First-principles data

amorphous SiO2 with 4.1 OH per nm², band of the Si-O stretch of OH bonded to Si (mixed with the motion of the slab's own bonds; 4 modes per cell) at the reacting site before the step O-H* + SiMe3(NMe2) → O-SiMe2(NMe2)* + CH4, 1.5 nm² cell by rev-vdW-DF2 (remark: such values missed their lab check in r2SCAN+rVV10; one small patch, and a learned potential made the glass) → intensity-weighted average harmonic wavenumber 935 1/cm
beta-silicon nitride, Mg_Si-Hf_Si, charge -1, C1 but nearly Cs symmetry, local vibrational mode: the 2nd highest of 2, mostly of atoms other than the defect's Mg by DFT-r2SCAN → harmonic vibrational frequency 1199 1/cm
otherwise H-covered Si(001)-2×1, band of the scissor of NH2 bonded to Ge (one mode per cell) at the reacting site after the step NH3(g) → NH2* + H* (at the two atoms of one dimer (bare Ge and bare Ge)), 2.4 nm² cell by rev-vdW-DF2 (remark: the product may have lower forms) → harmonic frequency 1505 1/cm
aminated monoclinic HfO2(001), with 3.8 bridging NH2 and 3.8 bridging OH per nm², band of the wag of NH2 bonded to two Hf (mixed with the twist of NH2 bonded to two Hf; 4 modes per cell), 1.1 nm² surface cell by rev-vdW-DF2 (remark: such values missed their lab check in r2SCAN+rVV10) → intensity-weighted average harmonic wavenumber 706 1/cm
4H-silicon carbide in No. 186, O_i-O_i, 4H polytype, charge 0, Cs symmetry, local vibrational mode: the highest of 4 by PBEsol at r²SCAN's lattice → harmonic vibrational frequency 1145 1/cm
monoclinic IGZO (InGaZnO4) in No. 10, H_i-Mg_Zn, Ga and Zn ordered in rows, charge +1, C1 symmetry, local vibrational mode: the highest of 3, mainly a stretch of O-H by PBEsol at r²SCAN's lattice → harmonic vibrational frequency 3382 1/cm
gaseous CoCl2Br⁻, quartet, anion of: bromodichlorocobalt by ωB97X-D3(BJ) → harm. freq. (mode 1/6, ascending) 77 1/cm, harm. freq. (mode 2/6, ascending) 88 1/cm, harm. freq. (mode 3/6, ascending) 99 1/cm, harm. freq. (mode 4/6, ascending) 238 1/cm, harm. freq. (mode 5/6, ascending) 341 1/cm, harm. freq. (mode 6/6, ascending) 373 1/cm
corundum (alumina), point defect Be_Al, charge +1, C1 but nearly C3 symmetry, local vibrational mode: the highest of 2 by PBEsol at r²SCAN's lattice (remark: its lab check passed, but had no case like this; may lie within the host's longitudinal optical band) → harmonic vibrational frequency 897 1/cm